First-principles data

Crystal  Case  Functional  Remark  Result
pristine tungsten (110) substrate  W atom (in C5O5W; bonded to 5 C, and to 3 W of the surface) of reacted W(CO)6 (split into C5O5W (on W) and CO (on W)), coverage 0.88 per nm²  RPBE ΔSCF on r2SCAN+rVV10 geometries  its lab check passed, but had no case like this; other products may be lower; less sure for a transition metal in a compound  W 4f7/2 core-level binding energy (CLBE, Fermi-level reference, aligned to one measured peak) 31.13 eV; ΔE_B(W 4f7/2) relative to the substrate line -0.26 eV
W(001)/o-Hf0.5Zr0.5O2/W(001) capacitor with an excess of 6.0 O/nm²  W atom (bonded to 1 H at 2.02 Å, 1 O at 2.05 Å and 8 W at 2.62 to 3.43 Å; bonded to the added H; in the electrode's outer plane that the polarization points towards) at H on O's site (1.1 Å outside the electrode's outer plane that the polarization points towards) in a stack  LAK ΔSCF on r2SCAN geometries  atoms' shifts narrowly missed their lab check; one small model of the interface; the stack has a lower, rebuilt form; includes a wider rearrangement of the stack  W 4f7/2 core-electron binding energy (CEBE) from the Fermi level, with one-line calibration to experiment 31.22 eV; ΔBE of W 4f (reference: mean line inside the electrode, defect absent) 0.19 eV
AlN(10-10), with one NH2 on each top Al and one H on each top N  W atom (in F5W; bonded to 5 F, and to N of the surface) of the adsorbed product of the step N-H* + WF6 → N-WF5* + HF, coverage 1.08 per nm²  HSE06 ΔSCF on r2SCAN+rVV10 geometries  its lab check passed, but had no case like this; its calibration, in a metal, may not carry over; the product may have lower forms; less sure, as electrons probably drifted into a level that the hole pulls down; functionals disagree widely; less sure for a transition metal in a compound  W 4f7/2 XPS peak position on a binding-energy scale zeroed at the adsorbate-free surface's vacuum level and calibrated with one measured line 40.09 eV
pristine molybdenum (110) substrate  W atom (in C5O5W; bonded to 5 C, and to 2 Mo of the surface) of the adsorbed product of the step W(CO)6 → W(CO)5* + CO*, coverage 0.89 per nm²  PBEsol ΔSCF on r2SCAN+rVV10 geometries  its lab check passed, but had no case like this; its calibration, in a metal, may not carry over; the product may have lower forms; less sure for a transition metal in a compound  W 4f7/2 core-level binding energy (CLBE, Fermi-level reference, aligned to one measured peak) 31.18 eV
bare RuAl (110) substrate  W atom (in Cl4W; bonded to 4 Cl, and to 2 Ru and 2 Al of the surface) of reacted WCl6 (split into Cl4W (on Al and Ru) and 2 × Cl (on Al and Ru)), coverage 1.00 per nm²  PBEsol ΔSCF on r2SCAN+rVV10 geometries  its lab check passed, but had no case like this; its calibration, in a metal, may not carry over; other products may be lower; less sure for a transition metal in a compound  W 4f7/2 core-level binding energy (CLBE, Fermi-level reference, aligned to one measured peak) 32.53 eV
m-HfO2(010) between two W(110) contacts (5.6 extra O/nm²)  W atom (bonded to 1 O at 2.12 Å and 8 W at 2.57 to 3.19 Å; in the electrode's outer plane) in a stack  LAK ΔSCF on r2SCAN geometries  atoms' shifts narrowly missed their lab check; one small model of the interface  W 4f7/2 core-electron binding energy (CEBE) from the Fermi level, with one-line calibration to experiment 30.91 eV; ΔE_B(W 4f) relative to the mean line inside the electrode -0.25 eV
NH2- and NH-covered beta-phase Si3N4(0001) (6.0 and 6.0 per nm², respectively)  W atom (in F4H2NW; bonded to 4 F and N, and to N of the surface) of the adsorbed product of the step N-WF5* + NH3 → N-WF4(NH2)* + HF (earlier: WF6 binds at N-H and loses F as HF), coverage 0.67 per nm²  PBEsol ΔSCF on r2SCAN+rVV10 geometries  its lab check passed, but had no case like this; its calibration, in a metal, may not carry over; the product may have lower forms; less sure, as electrons probably drifted into a level that the hole pulls down; functionals disagree widely; less sure for a transition metal in a compound  W 4f7/2 XPS peak position on a binding-energy scale zeroed at the adsorbate-free surface's vacuum level and calibrated with one measured line 38.22 eV
hydroxylated α-cristobalite SiO2(101) (single silanols, 4.9 OH/nm²)  W atom (in F4H2NW; bonded to 4 F and N, and to O of the surface) of the adsorbed product of the step O-WF5* + NH3 → O-WF4(NH2)* + HF (earlier: WF6 binds at O-H and loses F as HF), coverage 0.61 per nm²  PBEsol ΔSCF on r2SCAN+rVV10 geometries  its lab check passed, but had no case like this; its calibration, in a metal, may not carry over; the product may have lower forms; less sure, as electrons probably drifted into a level that the hole pulls down; functionals disagree widely; less sure for a transition metal in a compound  W 4f7/2 XPS peak position on a binding-energy scale zeroed at the adsorbate-free surface's vacuum level and calibrated with one measured line 42.33 eV